Computed values

Crystal; Space group; Functional; Result
orthorhombic FeCoNi6B4; Amm2; DFT (r2SCAN); "mean density of states in a window of roughly ±0.4 eV centred on E_F 0.647 states/eV per atom; spin polarisation of the electronic states near the Fermi level -34.09 %; maximum local spin moment 2.728 Bohr magnetons"
rhombohedral In4SbAs3Sn4S4; R3m; DFT (r2SCAN); mean density of states in a window of roughly ±0.4 eV centred on E_F 0.117 states/eV per atom